Within r2SCAN on r2SCAN+rVV10 geometries, reacted H2O2 (split into 2 × OH (on Al and Ni)) on clean NiAl(110) (adsorbed at a surface density of 1.08 × 10¹⁴ per cm²) (remark: other products may be lower) is found to have a work function Φ of the adsorbate/substrate system of 3.73 eV.
Within r2SCAN on r2SCAN+rVV10 geometries, intact adsorbed SiH2I2 on pristine iridium (111) substrate (adsorbed at a surface density of 0.98 × 10¹⁴ per cm²) (remark: at best metastable, as a reacted form is lower) is found to have a work function Φ of the adsorbate/substrate system of 4.14 eV.
Within r2SCAN on r2SCAN+rVV10 geometries, intact adsorbed O3 on clean CoSi2(111) surface with Si–Co–Si trilayer termination (adsorbed at a surface density of 0.91 × 10¹⁴ per cm²) (remark: at best metastable, as a reacted form is lower) is found to have a work function Φ of the adsorbate/substrate system of 5.31 eV.
Reacted H2S (split into SH (on Si and Ti) and H (on Si and Ti)) on clean C54 TiSi2(001) surface (adsorbed at a surface density of 0.64 × 10¹⁴ per cm²) was studied in r2SCAN on r2SCAN+rVV10 geometries (remark: the thin slab distorts; the surface is metastable, as it has a lower form; other products may be lower), where its work function Φ of the adsorbate/substrate system equals 3.78 eV.
Within r2SCAN on r2SCAN+rVV10 geometries, reacted RuCpEt(CO)2 (split into C7H5O2Ru (on Ru) and C2H5 (on Ru)) on Ru(0001), with a quarter layer of O in hcp hollows (2×2) (coverage 0.99 per nm²) (remark: other products may be lower) is found to have a work function Φ of the adsorbate/substrate system of 4.07 eV.
Intact adsorbed Ta(NMe2)5 on clean RuAl(110) (adsorbed at a surface density of 1.00 × 10¹⁴ per cm²) was studied in r2SCAN on r2SCAN+rVV10 geometries (remark: at best metastable, as a reacted form is lower), where its work function Φ of the adsorbate/substrate system equals 3.15 eV.
Within r2SCAN on r2SCAN+rVV10 geometries, reacted butanal (turned into C4H9O2 (with OH from the slab, on Ti)) on TiN(111) slab capped by a complete O plane in place of the next N plane, with one O–H bond per three capping O atoms (adsorbed at a surface density of 1.08 × 10¹⁴ per cm²) (remark: an idealized termination; other products may be lower) is found to have a work function Φ of the adsorbate/substrate system of 3.83 eV.
The adsorbed product of the step EtSH → SEt* + H* (EtSH dissociates at a bond to H) on pristine molybdenum (110) substrate (adsorbed at a surface density of 0.89 × 10¹⁴ per cm²) was studied in r2SCAN on r2SCAN+rVV10 geometries (remark: the product may have lower forms), where its work function Φ of the adsorbate/substrate system equals 3.91 eV.